Cl segregated to the coincidence interface between Cu(111) and C-terminated 3C-SiC(-1-1-1), energetically preferred site, 0.72 nm² of interface per solute atom, 13:9 surface cells matched at 13.9°, mismatch strain of -1.4% and -1.4% taken up by SiC by r2SCAN meta-GGA (remark: an idealized interface, with no sites tried inside the SiC) → closest Cl-C separation at the solute atom 1.80 Å, Bader charge of the chlorine solute -0.40 e, atomic volume of the Cl solute (Voronoi) 12.7 Å^3